Q: What does SevenNet-0 (machine-learned potential) give for MgCd<sub>3</sub>Zn<sub>2</sub>O<sub>6</sub> in P3m1, no. 156?
A: The bulk elastic modulus is 104 GPa.

Q: What does PET-MAD-S 1.6 (machine-learned potential) give for the (010) surface of ordered Ge<sub>0.5</sub>Si<sub>0.5</sub>O<sub>2</sub> in Cmmm, no. 65 (film 15.3 angstroms in thickness)?
A: The surface energy is 1.26 J/m².

Q: What does DFT-LDA give for a 2D sheet of β-InSe in P6<sub>3</sub>/mmc, no. 194 (number of layers: 1)?
A: The energy of cleavage is 0.16 J/m².

Q: What does AM05 give for ordered Sn<sub>0.2</sub>Si<sub>0.3</sub>Ge<sub>0.5</sub> in Imm2, no. 44?
A: The arithmetic mean of the Voigt and Reuss shear moduli is 46.10 GPa, the E<sub>VRH</sub> is 111.7 GPa, the Poisson's ratio (Hill) is 0.212 and the Vickers hardness (empirical model) is 6.962 GPa.

Task: estimate the PET-MAD-S 1.6 (machine-learned potential) result for Nb<sub>2</sub>W<sub>2</sub>Mo in C2/m, no. 12.
Answer: formation enthalpy -0.04 eV per atom

Q: What does PET-OMat-S (machine-learned potential) give for Mn substituting for Ti in SiTiN2 in R-3m (1 in 7)?
A: The substitution energy is 2.09 eV.

Task: estimate the DFT (PBE) result for the (11-20) surface of TiWC in P3m1 (7.5 Å film).
Answer: density of states within about 0.2 eV of the Fermi energy 0.782 states/eV per atom

Q: What does PBE+D3 give for the (100) surface of Ga<sub>2</sub>AlP<sub>3</sub> in I-4m2, no. 119 (film 7.7 angstroms in thickness)?
A: The E<sub>vac</sub> − E<sub>VBM</sub> is 5.52 eV.